Calculated properties

According to r2SCAN, an In atom (bonded to 6 O; 3.15 Å from the defect) at interstitial H (charge +1; as a hydroxyl; nearest metals In at 2.5 Å, In at 2.6 Å, In at 2.7 Å, In at 2.8 Å and In at 2.9 Å) in amorphous In2O3 (remark: not checked against measurements; a learned potential made the glass; without the cell's charged background, about 0.2 eV higher per unit of positive charge; with the core hole its sign may differ) has an initial-state In 1s binding-energy shift (relative to its element's mean in the defect-free film) of 0.30 eV and an initial-state In 1s binding-energy shift (relative to the same atom without the defect) of 0.16 eV.

According to HSE06 on r2SCAN geometries, an In atom (with a share of the trapped electrons; neighbours O at 2.07, 2.19, 2.25, 2.29 and 2.43 Å; nearest metal In at 2.86 Å; 2.15 Å from the defect) at an O vacancy holding one H (charge -1; as H on metal; the missing O was bonded to 3 In and 1 Ga; nearest metals In at 1.9 Å, Ga at 2.1 Å, In at 2.1 Å, In at 2.6 Å and In at 3.3 Å) in amorphous oxide of In and Ga in the atomic ratio 2:1 (remark: such values missed their lab check, which had only other elements; a learned potential made the glass; the structure isn't a minimum in HSE06; it may ionize in a larger cell; metals trap two of the electrons, and in HSE06 such forms are almost never as stable as charge +1) has a quadrupole coupling C_Q of ¹¹⁵In of -243 MHz and a field-gradient asymmetry η of 0.73.

At the r2SCAN level, the hydrogen interstitial paired with arsenic-site sulfur in cubic GaAs (μ_tot(q = +2) = 0 μB, μ_tot(q = +1) = 1 μB, q = +1 in a metastable atomic configuration) (remark: one charge is never the lowest (negative U); the pair isn't bound at some charges; such values missed their lab check) shows a relaxation energy (charge +2, from the geometry of charge +1) of 0.35 eV, a Huang Rhys factor (charge +2, from the geometry of charge +1) of 18, an effective phonon energy (charge +2, along the +2/+1 configuration coordinate) of 19 meV, an effective phonon energy (charge +1, along the +2/+1 configuration coordinate) of 17 meV and an emission width at 0 K (hole capture at charge +1) of 0.19 eV.

At the ωB97M-V//r2SCAN+rVV10 level, the reaction Si-H* + InMe3 → Si-InMe2* + CH4 (ligand exchange on a hydrogen-ended surface) on Si0.5Ge0.5(100)-(2×1), with one H on each dimer atom (1.22 nm² cell) (remark: not checked against measurements; one random arrangement of the alloy) shows an activation barrier (from the adsorbed state) of 1.37 eV, a transition-state energy (relative to the separated reactants) of 0.80 eV, a reverse barrier (from the adsorbed products) of 2.17 eV and an overall barrier (largest rise from any state to a later one, desorption included) of 1.37 eV.

According to LAK on r2SCAN geometries, S-doped BP (F-43m, 6.25% of P sites substituted, 2.7×10²¹ cm⁻³) (neutral dopants in a periodic supercell, undoped r2SCAN lattice parameters, without SOC) (remark: the same calculation in HSE06 missed its lab check) has a Fermi level above the valence band edge of 2.209 eV, an optical effective mass of the electrons of 0.465 m_e and a unscreened plasma energy of 2.82 eV.

At the r2SCAN+rVV10 with HSE06 band edges level, Cr on Zn's site in MgZnSe2 (P-4m2) (an ordered alloy) (remark: this method missed its lab check on levels) shows a zero phonon line (electron capture at charge +1) of 1.86 eV, a relaxation energy (electron capture at charge +1) of 0.33 eV, a mean phonon energy (electron capture at charge +1) of 31 meV, a lower bound on the Huang Rhys factor (electron capture at charge +1) of 10.6, a classical barrier to nonradiative capture (electron capture at charge +1) of 1.80 eV and an emission width at 300 K (electron capture at charge +1) of 0.32 eV.

According to r2SCAN, the recoil ejection of Br from the surface of initially clean asymmetric-dimer Si(100)-p(2×2) with Br added to a coverage of 13.5 × 10¹⁴ atoms/cm² (1.18 nm² slab at 0 K, outermost Br launched along the outward normal, 1 bond to substrate Si) has a length of its Br-Si bond to the surface (before the kick) of 2.21 Å and a Bader charge of the kicked Br (before the kick) of -0.64 e.

According to PBEsol on r2SCAN geometries, amorphous Ru72B28 with one added P atom (largest-void insertion with ionic relaxation, mean of the per-site values) (remark: the same calculation in r2SCAN missed its lab check; a learned potential made the glass; some hops end in hardly any well; single hops understate the barrier to diffusion) has a barrier of the easiest single hop of 1.55 eV.

At the r2SCAN with semicore states level, an O atom (bonded to 2 In and 2 Ga at 1.89 to 2.57 Å) in amorphous oxide of In and Ga in the atomic ratio 1:5 (melt-quench model no. 7, without defects) (remark: such values missed their lab check; a learned potential made the glass) shows a quadrupole coupling C_Q of ¹⁷O of -4.95 MHz.

At the detailed balance with unit sticking on rev-vdW-DF2 level, AlI3 adsorbed on Al-terminated D023-ZrAl3(110) (remark: this method missed its lab check on binding energies; some starts fell apart, so it may be short-lived) shows a log10 of the desorption rate constant in s⁻¹ (200 °C) of -9.4, a log10 of the desorption rate constant in s⁻¹ (300 °C) of -4.8 and a log10 of the desorption rate constant in s⁻¹ (400 °C) of -1.6.

According to HISS + one-dimensional multiphonon theory with HSE06 coupling, the hydrogen interstitial paired with hafnium-site tungsten in ordered Hf0.5Zr0.5O2 (Pc) (μ_tot(q = +2) = 1 μB, μ_tot(q = +1) = 2 μB, q = +2 in a metastable atomic configuration) (remark: the pair isn't bound at some charges; other routes probably dominate; such values missed their lab check badly, and real capture can be far faster) has a direct multiphonon capture cross-section at 300 K (electron capture at charge +2) of 9.2e-24 cm².

According to RPBE//rev-vdW-DF2, SiH2I2 on NbSi2(10-12) with Si termination and an Br precoverage of 6.5 per nm² (1.53 nm² surface supercell) (remark: the same calculation in rev-vdW-DF2 missed its lab check on clean surfaces; the surface itself rearranges) has an adsorption energy (negative if bound) of 0.29 eV.

According to PW6B95-D3(BJ)//ωB97X-D3(BJ), gaseous Rh(N(CH3)2)F5 (remark: spin-contaminated) has an energy of the quartet relative to the doublet of 23.3 kJ/mol.

According to PBEsol + Landauer transport, C at the Σ3 (112)[1-10] symmetric tilt grain boundary in fcc Ir (interstitial, 5.52 solute atoms per nm²) (remark: the same calculation in r2SCAN missed its lab check on pure metals' clean boundaries; the solute changed the boundary's structure; may not be converged) has a specific resistance added to the clean boundary's of 0.031 fΩ m², a specific resistance of 0.594 fΩ m², a mean electron reflection probability of 54.5 % and a Landauer conductance per area of 0.9172 ×10¹⁵ S/m².

At the r2SCAN molecular dynamics level, the recoil ejection of Si from the surface of bare NiSi(010), in the setting Pnma, whose b is the shortest axis (kick along the outward normal to the Si atom, which has 4 Si-Ni and 1 Si-Si bonds to the surface and lies 0.01 Å below the highest atom, 1.13 nm² cell at 0 K, one trajectory after a recoil of 7.208 eV) shows a magnetic moment within the Si's atomic spheres (at 7.75 fs) of 0.00 μB, a magnetic moment within the Si's atomic spheres (at 15.96 fs) of 0.00 μB, a magnetic moment within the Si's atomic spheres (at 23.47 fs) of 0.00 μB, a magnetic moment within the Si's atomic spheres (at 33.77 fs) of 0.18 μB, a magnetic moment within the Si's atomic spheres (at 45.98 fs) of 0.39 μB and a magnetic moment within the Si's atomic spheres (at 60.39 fs) of 0.50 μB.

At the PBEsol on HSE06 geometries level, Sn on Hf's site next to interstitial Li in monoclinic HfO2 (P21/c) (charge 0, spin 1/2, about C1 symmetry, nucleus: O with 2 Hf at 2.03 to 2.13 Å, 1 Sn at 2.14 Å and 1 Li at 2.22 Å, 2.14 Å from the atom with the most spin) (remark: this charge is never the stable one; the sign means little, as η is near 1) shows a quadrupole coupling eQVzz/h of ¹⁷O of 1.74 MHz.

According to harmonic transition-state theory on RPBE//rev-vdW-DF2, the reaction Rh(EtCp)(chd)* → Rh(cyclo[CH2CHCHCHCHCH])(EtCp)* + H* on Rh(111) precovered with 7.6 CO per nm² (1.57 nm² cell, chd: 1,3-cyclohexadiene) (remark: may be too fast, as any rise to the separated fragments isn't counted; the reactant is unbound in this method, so this means little) has a log10 of the forward rate constant in s⁻¹ (200 °C) of 13.0, a log10 of the forward rate constant in s⁻¹ (300 °C) of 13.1 and a log10 of the forward rate constant in s⁻¹ (400 °C) of 13.1.

At the optB88-vdW on rev-vdW-DF2 geometries level, an ordered monolayer of the alcohol C18H38O (R-OH → RO* + H*, R = octadecyl, H* on a surface anion) on bare rutile GeO2(110) (4.2 molecules per nm², 3 per cell) (remark: this kind of calculation missed its lab check; sensitive to the slab's thickness; such changes were mostly too negative; protons moved, so the layer isn't quite the equation's product) shows a change in work function on coating (the step in the vacuum level, with no band bending) of -2.24 eV.

According to harmonic transition-state theory on r2SCAN+rVV10//rev-vdW-DF2, CH3OH* dissociation into CH3* and OH* on Cl-precovered Mo(321) (7.2 Cl/nm²) (1.11 nm² surface supercell) (remark: the same calculation in rev-vdW-DF2 missed its lab check on clean surfaces' barriers; any barrier to entering the layer is left out) has a log10 of the reaction probability per collision from the gas (300 °C, if the layer doesn't block it) of -1.1.

According to r2SCAN ΔSCF, a Zn atom (neighbours O at 1.94 and 2.01 Å; H at 1.61 Å; nearest metal Ga at 2.76 Å; 1.61 Å from the defect) at an O vacancy with one H 2.2 Å away (charge -1; as H on metal; the missing O was bonded to 1 Ga and 2 Zn; the metals nearest to the vacant site are Zn at 1.6 Å, Ga at 1.7 Å, Zn at 1.7 Å, Zn at 2.7 Å and Zn at 3.3 Å) in non-crystalline InGaZnO4 (remark: not checked against measurements; a learned potential made the glass; it may ionize in a larger cell; metals trap two of the electrons, and in HSE06 such forms are almost never as stable as charge +1; without the cell's charged background, about 0.2 eV higher per unit of positive charge) has a core-level Zn 2p binding-energy shift (relative to its element's mean in the defect-free film) of -0.02 eV.

According to r2SCAN+rVV10//rev-vdW-DF2, the reaction W((CH3)3CN)2(N(CH3)2)2(g) + 12 O3(g) → W(s) + 12 CO(g) + 15 H2(g) + 2 N2(g) + 12 O2(g) (remark: this method missed its lab check, putting depositions too far uphill) has an electronic reaction energy of -22.25 eV, a reaction free energy with each gas at 1 bar (200 °C) of -44.49 eV, a reaction free energy with each gas at 1 bar (300 °C) of -48.39 eV and a reaction free energy with each gas at 1 bar (400 °C) of -52.28 eV.

At the r2SCAN + T-matrix and Boltzmann transport level, zinc-site rhodium in wurtzite ZnO (defect conc. 1E20/cm³, zero charge, 3 unpaired e⁻) (remark: this method missed its lab check; leaves out scattering by the defect's spin or reorientation) shows a mean phonon-defect scattering rate from the force-constant change alone (1.5 THz) of 6.3 ns⁻¹, a mean phonon-defect scattering rate from the force-constant change alone (2 THz) of 93 ns⁻¹, a mean phonon-defect scattering rate from the force-constant change alone (3 THz) of 37 ns⁻¹ and a mean phonon-defect scattering rate from the force-constant change alone (4 THz) of 36 ns⁻¹.

At the optB88-vdW//rev-vdW-DF2 level, the reaction Ti(CH3)Cp2* → TiCp2* + CH3* on Si/Ti-terminated Ti5Si3(0001) (remark: the same calculation in rev-vdW-DF2 missed its lab check; the program warned about an electronic state; an adsorbate's ring lies on the surface, and has nearly left its metal) shows an activation barrier from the adsorbed reactant of 0.60 eV.

At the HISS level, a V_As–H pair near the Al2O3/In0.5Ga0.5As(001) heterointerface, cation-terminated substrate (interface 1 (cation-terminated upper (001) face of In0.5Ga0.5As under Al2O3), 7.9 Å into In0.5Ga0.5As) (remark: one site in one model; one charge is only metastable; the same calculation in HSE06 missed its lab check) shows a transition level above valence band of In0.5Ga0.5As (+1/0) of -0.01 eV.

At the r2SCAN molecular dynamics level, one impact of a neutral 15 eV Ar atom on amorphous Al2O3 bearing F, in a rearranged configuration (impinging along the normal, aimed 0.1 Å from the highest Al, with the line 0.84 Å from an F atom 1.3 Å over the top and 0.10 Å from an Al atom in the top level, surface at 0 K, depths below the host's highest atom (above it negative)) (remark: one trajectory, not a mean; a learned potential made the glass) shows a distance from the projectile to its nearest atom (at 53.5 fs) of 2.05 Å, a distance from the projectile to its nearest atom (at 85.4 fs) of 2.66 Å, a distance from the projectile to its nearest atom (at 121.3 fs) of 2.60 Å, a distance from the projectile to its nearest atom (at 151.6 fs) of 3.12 Å and a distance from the projectile to its nearest atom (at 183.2 fs) of 3.66 Å.

At the TASK on r2SCAN geometries level, wurtzite CdSe (P63mc) with In on 6.25% of the Cd sites (1.1×10²¹ cm⁻³) (periodic array of neutral dopants, at the undoped r2SCAN+rVV10 lattice, no spin-orbit coupling) (remark: not checked against measurements) shows a mean energy of the In s level in the conduction band (above the valence band edge) of 2.94 eV, a bottom of the In s level in the conduction band (above the valence band edge) of 2.24 eV, a top of the In s level in the conduction band (above the valence band edge) of 3.21 eV, a filling of the In s level in the conduction band of 34 % and a share on In of the In s level in the conduction band of 34 %.

At the PBEsol on r2SCAN geometries level, In on Ir's site in amorphous Ir45Ta55 (mean over sites) (remark: the same calculation in r2SCAN missed its lab check; a learned potential made the glass; some hops end in hardly any well; only 2 sites gave a value; sites were chosen for an easy hop of the host's atom) shows an activation energy of the vacancy hop relative to Ir's own (barrier difference less binding) of -0.65 eV.

At the rev-vdW-DF2//r2SCAN+rVV10 level, the etch reaction LaCl3(s) + 3 Hacnac(g) → La(acnac)3(g) + 3 HCl(g) (acnac = 4-iminopent-2-en-2-olate) of LaCl3(s) (P63/m) (remark: only r2SCAN+rVV10 has a lab check's verdict) shows an overall reaction energy per atom removed of 3.52 eV.

At the r2SCAN+rVV10 level, the reaction Al-O + H2 → Al-H + H-O of one molecule with one Al-O bond in glassy HfAl2O5 (single site chosen for a low-energy product: bond length 1.73 Å, Al under attack bound to 4 O, departing O bound to 3 Al with angles of 116° and 125° to that bond) (remark: a learned potential made the glass; the attacked bond doesn't fully break) shows a zero-point correction to the transition-state energy (relative to the free gas and the empty glass) of 0.12 eV.

At the binary-encounter-Bethe (BEB) theory on G0W0 levels//ωB97X-D3(BJ) level, gaseous RhI3 (name: rhodium triiodide) (remark: not checked against measurements; a ground state's spin is unsure) shows a total electron-impact ionization cross section at 10 eV of 0.741 Å², a total electron-impact ionization cross section at 12 eV of 2.99 Å², a total electron-impact ionization cross section at 15 eV of 7.30 Å², a total electron-impact ionization cross section at 20 eV of 12.6 Å², a total electron-impact ionization cross section at 30 eV of 18.9 Å² and a total electron-impact ionization cross section at 50 eV of 22.6 Å².

According to optB88-vdW, BN (P6_3/mmc) (layered hexagonal polymorph, sheared along [1-100] on (0001) planes, other stresses relaxed) (remark: the same calculation in r2SCAN+rVV10 missed its lab check) has an ideal shear strength (first peak of the true stress) of 0.32 GPa.

At the rev-vdW-DF2 level, SiH2I adsorbed on Si-terminated tetragonal WSi2(112) precovered with 18.5 W per nm² (1.24 nm² cell) (remark: an adsorbed state may be short-lived; the layer is metastable) shows a net Bader charge on the adsorbate of -0.64 e, a work function change on adsorption of -0.11 eV and a highest harmonic wavenumber of the adsorbate of 1421 cm-1.